{"formula": "AlNiCoMn", "sg": "#99", "xc": "PBEsol", "a [angstrom]": 2.887, "c-axis lattice parameter [angstrom]": 5.563, "ρ_calc [g/cm³]": 7.149, "average nearest-neighbor distance [angstrom]": 2.461, "shortest Mn–X distance (X in the first shell) [angstrom]": 2.447, "distance from Mn to its farthest first-shell neighbor [angstrom]": 2.887}